Calculated properties

We ran r2SCAN on ZrFeCoSi2 (I-4m2) and found that its states at the Fermi level per eV per atom of its element (Zr 4d) is 0.69, its states at the Fermi level per eV per atom of its element (Fe 3d) is 0.87, its states at the Fermi level per eV per atom of its element (Co 3d) is 0.53 and its states at the Fermi level per eV per atom of its element (Si 3p) is 0.10.

We ran r2SCAN on Ni2PtGe (Cmcm, #63) and found that its volume is 12.9 Å³/atom.

When PdPt2Al2 (P4/mbm, #127) is calculated with r2SCAN, the mean Bader charge (Pd) is -0.19 e, the mean Bader charge (Pt) is -2.06 e and the mean Bader charge (Al) is 2.16 e.

When C14 Laves phase NbFe2 is calculated with r2SCAN, the mean Bader basin volume (Nb) is 15.1 Å³ and the mean Bader basin volume (Fe) is 13.1 Å³.